First-principles data

At the LDA level, HfO2 (polar orthorhombic Pca2₁) doped with La on 6.25% of the cation sublattice and charge-balanced by vacancies on 1.56% of O sites ((111) layer under equibiaxial strain of +1%, one Hf30La2O63 special quasi-random cell, domain-wall-free polarization reversal through the tetragonal phase) (remark: not checked against measurements) shows a ferroelectric switching barrier of 70.0 meV per formula unit, an energy offset of the reversed-polarization state from the starting state, without dopant migration of 39.6 meV per formula unit and a P_s along c (ΔP/2) of 48.5 μC cm⁻².